Calculated properties

Crystal	System	Functional	Remark	Result
H-passivated Si(100)-2×1 with each dimer atom bonded to one H	reaction Si-H* + Ru(C6H6)(chd) → Si-Ru(chd)(C6H6·H)* (Ru(C6H6)(chd) = (benzene)(1,3-cyclohexadiene)ruthenium), 1.18 nm² surface unit cell	optB88-vdW//r2SCAN+rVV10	not checked against measurements	reaction energy from the separated reactants to the adsorbed products -0.71 eV
Hacac* → acac* + H* on the Ru(10-11) surface	Hacac: acetylacetone (enol), acac: acetylacetonate	RPBE//rev-vdW-DF2	not checked against measurements	reaction energy with each species adsorbed separately -0.72 eV
bare C54 TiSi2(001) surface	reaction [CH3O]* + Ru(tmm)(CO)3 → [CH3O]Ru(tmm)(CO)2* + CO (Ru(tmm)(CO)3 = tricarbonyl(trimethylenemethane)ruthenium) at a full inhibitor layer of trimethoxy(propyl)silane (bound by Si(nPr)(OMe)3 → SiC5H13O2* + CH3O*; 1.3 per nm²), 1.57 nm² surface unit cell	r2SCAN+rVV10	not checked against measurements; other bonds change too; the by-product is still bonded; the slab has a lower form	energy of the byproduct-bound intermediate relative to the separated reactants 0.13 eV
NH2NH* dissociation to NH2N* + H* at the (111) surface of rhodium	-	r2SCAN+rVV10//rev-vdW-DF2	not checked against measurements; the slab's lower magnetic state isn't used	reaction energy with each species adsorbed separately -0.03 eV
the reaction COOH* → CO2* + H* on Si-terminated Mo3Si(110)	-	RPBE//rev-vdW-DF2	not checked against measurements	reaction energy with each species adsorbed separately 0.34 eV
the reaction Mo(NH2)I2* → Mo(NH)I2* + H* on Mo/N-terminated β-Mo2N(001)	-	rev-vdW-DF2	this method puts whole depositions too far uphill; the program warned about an electronic state	reaction energy with each species adsorbed separately 0.05 eV
reaction Cu(Me-amd)* → Cu* + Me-amd* on Cu(111)	Me-amd: N,N'-dimethylacetamidinate	optB88-vdW//rev-vdW-DF2	this method puts whole depositions too far uphill	reaction energy with each species adsorbed separately 0.07 eV
BHOH* dissociation to BOH* + H* at the (111) surface of molybdenum	-	rev-vdW-DF2	not checked against measurements	reaction energy with each species adsorbed separately -0.03 eV